formula & symmetry & system & functional & remark & result & experiment \\
\hline
α-strontium disilicide & - & - & PET-OMat-S (machine-learned potential) & - & lowest optical phonon at the zone centre (negative if imaginary) 80.19 cm⁻¹ & - \\
H2HgGeO4 & Pmc21 & - & DFT (r2SCAN) & - & density 7.178 g/cm³; mean distance to the nearest neighbour 1.422 Å; lattice constant a 3.020 Å; lattice constant b 4.845 Å; lattice constant c 10.72 Å; mean distance from the Ge site to its 6 nearest neighbours 1.935 Å & - \\
Al$_{4}$TeSe$_{2}$S & - & sheet, +1.5% biaxial strain in its plane & CHGNet 0.3.0+D3(BJ) (machine-learned potential) & without LO-TO splitting & highest zone-center phonon 387 cm⁻¹ & - \\
EuHfP2 & R-3m & at 1.5 GPa & DFT (PBEsol) & - & mean Fermi velocity 2.064 10⁵ m/s; largest spin moment on one atom 6.479 μB & - \\
Nb$_{2}$TaHfN$_{4}$ & #25 & -1.5% biaxial strain in the (001) plane, other dimensions held & PET-OMat-S (machine-learned potential) & - & energy relative to the unstrained cell 12.27 meV/atom; mean in-plane stress, positive in tension -12.13 GPa & - \\
SiC (silicon carbide) & #187 & - & SCAN & doubtful: it includes the strain energy of another functional's geometry & formation energy 1.10 eV per atom & SiC (cubic, F-43m): formation enthalpy = -65 kJ/mol, or -0.337 eV/atom \\
ReMoTe$_{4}$ & #187 & - & rev-vdW-DF2 & - & volume 25.5 Å³ per atom & - \\
AlB7N8 & Cmm2 & -3% uniaxial strain along [001] & GFN1-xTB (tight binding) & doubtful: it relaxed to a cell whose proportions differ from the given one's by over 8% & volume 10.1 Å³ per atom & - \\